Computed values

[HSE06] MoTeS [P-3m1]: calculated direct gap E_g^dir = 1.76 eV